Simulation summary

Al3Sc [Pm-3m], Cu on Sc's site at the antiphase boundary on (111), with a shift of 1/2[1-10] | PBEsol on rescaled r2SCAN geometries (VASP) (remark: not checked against measurements; the reference site may not be converged; a lower structure may be missing) | segregation energy (on the site nearest the fault plane, negative if bound) -0.642 eV
niobium metal (Nb) [Im-3m, #229], As_Nb at the (112) CTB, after sliding sideways from the ideal structure | DFT-r2SCAN (remark: not checked against measurements; the reference site may not be converged) | segregation energy (on the site nearest the fault plane, negative if bound) -0.159 eV
boron nitride (BN) [F-43m, #216], Si_B at the (111) CTB, a rotation twin, charge +1 | HSE06 on r2SCAN geometries (remark: not checked against measurements) | segregation energy (on the site nearest the fault plane, negative if bound, from the side of the polar fault on which the guest's energy is lower) -0.027 eV | segregation energy (on the lowest site near the fault, negative if bound, from the side of the polar fault on which the guest's energy is lower) -0.128 eV
carbon (C) [Fd-3m, #227], Bi_C at the (111) CTB, charge 0, with its carrier, as in a heavily doped crystal | HSE06 on r2SCAN geometries (remark: not checked against measurements) | segregation energy (on the site nearest the fault plane, negative if bound) -0.494 eV | segregation energy (on the lowest site near the fault, negative if bound) -0.613 eV
gallium(III) nitride (GaN) [P6_3mc, #186], substitutional As on the Ga site at the (11-20) prismatic stacking fault, with a shift of 1/2[1-101], charge 0 | HSE06 on r2SCAN geometries (remark: not checked against measurements) | segregation energy (on the site nearest the fault plane, negative if bound) -1.240 eV
molybdenum (Mo) [Im-3m, #229], In_Mo at the unstable stacking fault along the 1/2[11-1] slip path on (112) | RPBE on r2SCAN geometries (remark: not checked against measurements) | segregation energy (on the site nearest the fault plane, negative if bound) -0.734 eV
substitutional S at the Co site 0.9 Å below the Co/Si-terminated CoSi(100) surface, S relaxes off the site | rev-vdW-DF2 (remark: this method missed its lab check on pure metals; metastable, as the impurity lies lower away from the site) | segregation energy (from the like site 4.3 Å deep, negative if this site is favored) -4.01 eV
GaAs [F-43m], Ca on Ga's site at the antiphase boundary on (110), after sliding sideways from the ideal structure, charge -1 | HSE06 on r2SCAN geometries (VASP) (remark: not checked against measurements; the reference site may not be converged) | segregation energy (on the site nearest the fault plane, negative if bound) 0.920 eV | segregation energy (on the lowest site near the fault, negative if bound) -0.235 eV
titanium mononitride (TiN) [Fm-3m, #225], Mo_Ti at the unstable stacking fault along the 1/2[1-10] slip path on (110) | PBEsol on r2SCAN geometries (remark: not checked against measurements) | segregation energy (on the site nearest the fault plane, negative if bound) -0.363 eV
aluminum antimonide (AlSb) [F-43m, #216], Be_Al at the ISF on the (111) plane, charge -1 | HSE06 on r2SCAN geometries (VASP) (remark: not checked against measurements; uncertain by about 0.005 eV from the potential step across the fault) | segregation energy (on the site nearest the fault plane, negative if bound, from the side of the polar fault on which the guest's energy is lower) 0.032 eV | segregation energy (on the lowest site near the fault, negative if bound, from the side of the polar fault on which the guest's energy is lower) 0.014 eV
F in place of one Ti atom in the top plane of the Si/Ti-terminated C54-TiSi2(131) surface, axes a < b < c, F relaxes off the site | BEEF-vdW on rescaled rev-vdW-DF2 geometries (remark: the same calculation in rev-vdW-DF2 missed its lab check on pure metals; metastable, as the impurity lies lower away from the site; reference state: a host atom moved far off its site) | segregation energy (from the like site 4.6 Å deep, negative if this site is favored) -3.81 eV
zinc telluride (ZnTe) [F-43m, #216], Co_Zn at the (111) CTB, a rotation twin, charge 0 | PBEsol on r2SCAN geometries (remark: not checked against measurements) | segregation energy (on the site nearest the fault plane, negative if bound) 0.029 eV | segregation energy (on the lowest site near the fault, negative if bound) 0.002 eV
silicon carbide (SiC) [P6_3mc, #186], Ga_Si at the (4,1) SF on (0001), 4H polytype, Zhdanov numbers counted towards the Si face, charge -1 | PBEsol on rescaled r2SCAN geometries (VASP) (remark: not checked against measurements; uncertain by about 0.005 eV from the potential step across the fault) | segregation energy (on the site nearest the fault plane, negative if bound, from the bulk's hexagonal site, from the side of the polar fault on which the guest's energy is lower) 0.021 eV | segregation energy (on the lowest site near the fault, negative if bound, from the bulk's hexagonal site, from the side of the polar fault on which the guest's energy is lower) -0.060 eV
ruthenium metal (Ru) [Fm-3m, #225], N interstitial at the (111) intrinsic stacking fault | r2SCAN (VASP) (remark: not checked against measurements) | segregation energy (on the lowest site in the fault, negative if bound) 1.050 eV | segregation energy (on the lowest site near the fault, negative if bound) 0.112 eV
copper (Cu) [Fm-3m, #225], Bi_Cu at the unstable stacking fault along the 1/6[11-2] slip path on (111) | PBEsol on r2SCAN geometries (remark: not checked against measurements) | segregation energy (on the site nearest the fault plane, negative if bound) -0.234 eV
Ni-terminated δ-Ni2Si(100) with As substituted for one Ni atom 0.7 Å below the surface, axes b < a < c, As relaxes off the site | RPBE on rescaled rev-vdW-DF2 geometries (remark: the same calculation in rev-vdW-DF2 missed its lab check on pure metals; reference state: a host atom moved far off its site) | segregation energy (from the like site 3.8 Å deep, negative if this site is favored) -1.67 eV
Si-terminated IrSi(011) surface with one Si atom at 2.7 Å depth replaced by Pt, axes b < a < c | r2SCAN+rVV10 on rescaled rev-vdW-DF2 geometries (remark: the same calculation in rev-vdW-DF2 missed its lab check on pure metals; reference state: a whole plane shifted sideways, so it may depend on the slab's size) | segregation energy (from the like site 4.5 Å deep, negative if this site is favored) 0.06 eV
Sc-terminated ScSi(010) surface with one Sc atom at 2.6 Å depth replaced by Mo, axes c < a < b | BEEF-vdW on rescaled rev-vdW-DF2 geometries (remark: the same calculation in rev-vdW-DF2 missed its lab check on pure metals; run without spin, though it may be magnetic; reference state: run without spin, though it may be magnetic) | segregation energy (from the like site 4.8 Å deep, negative if this site is favored) 0.16 eV
Ge in place of one Ni atom 1.4 Å below the Al-terminated NiAl(100) surface | BEEF-vdW on rescaled rev-vdW-DF2 geometries (remark: the same calculation in rev-vdW-DF2 missed its lab check on pure metals; metastable, as the impurity lies over 1 eV lower away from the site; reference state: run without spin, though it may be magnetic) | segregation energy (from the like site 4.3 Å deep, negative if this site is favored) -0.30 eV
metallic rhodium (Rh) [Fm-3m, #225], Nb_Rh at the ISF on the (111) plane | DFT-r2SCAN (remark: not checked against measurements) | segregation energy (on the site nearest the fault plane, negative if bound) -0.191 eV
elemental silver (Ag) [Fm-3m, #225], Mo_Ag at the ISF on the (111) plane | RPBE on r2SCAN geometries (remark: not checked against measurements) | segregation energy (on the site nearest the fault plane, negative if bound) 0.024 eV | segregation energy (on the lowest site near the fault, negative if bound) 0.002 eV
silicon (Si) [Fd-3m, #227], B_Si at the (111) CTB, charge 0, with its carrier, as in a heavily doped crystal | PBEsol on rescaled r2SCAN geometries (VASP) (remark: not checked against measurements) | segregation energy (on the site nearest the fault plane, negative if bound) 0.018 eV | segregation energy (on the lowest site near the fault, negative if bound) -0.010 eV
cadmium telluride (CdTe) [F-43m, #216], He interstitial at the (111) intrinsic stacking fault, charge 0 | PBEsol on r2SCAN geometries (remark: not checked against measurements) | segregation energy (on the lowest site in the fault, negative if bound) -0.082 eV
aluminum (Al) [Fm-3m, #225], Pd_Al at the ISF on the (111) plane | PBEsol on rescaled r2SCAN geometries (VASP) (remark: not checked against measurements) | segregation energy (on the site nearest the fault plane, negative if bound) 0.061 eV | segregation energy (on the lowest site near the fault, negative if bound) -0.047 eV